{"formula": "In2AlAs3", "sg": "P-3m1", "case": "neutral Al-on-As antisite (next to 6 In), 24-atom cell, from the pure elements", "xc": "GGA-PBEsol", "defect formation enthalpy ΔHf [eV]": 0.77}
{"formula": "Ti₆GeSi₂", "sg": "No. 157", "xc": "N12", "density of states within about 0.4 eV of the Fermi energy [states/eV per atom]": 0.807}
{"formula": "Ru₂Nb₃Ta", "sg": "No. 38", "xc": "vdW-DF3-opt2", "E_form [eV atom⁻¹]": -0.21}
{"formula": "Cu₅Au₂Pd₄", "sg": "No. 12", "xc": "r²SCAN", "atomic volume [Å3/atom]": 13.9}
{"formula": "Zr₄LaSe₈", "sg": "No. 166", "xc": "r²SCAN", "density of states within about 0.4 eV of the Fermi energy [states/eV per atom]": 0.427}
{"formula": "Mo₄VTa₅ (101) surface", "sg": "No. 123", "case": "d_slab = 9.4 Å", "xc": "r²SCAN", "calculated band-gap energy [eV]": 0.00}
{"formula": "Cu₃AgBa₂As₄", "sg": "No. 115", "xc": "r²SCAN", "cell length a [angstrom]": 4.496, "unit-cell parameter c [angstrom]": 10.27}
{"formula": "BiIn₄P₃", "sg": "No. 74", "xc": "GGA-PBEsol", "E_form [eV atom⁻¹]": -0.02}